Formula & Space group & Method & in-plane (ab) electron effective mass [m_0] & Effective electron mass in the c direction [m_0] \\
\hline
rhombohedral Ca2TbUO6 & R3 & r2SCAN+U & 7.5 & 5.8 \\
rhombohedral K2Sn2O3 & R-3m & DFT-r2SCAN & 0.43 & 0.63 \\